compound & space group & theory & magnetic moment [Bohr magnetons per atom] \\
\hline
Ac1 Mg2 Pd1 Si1 & No. 139 & r2SCAN meta-GGA & 0.00 \\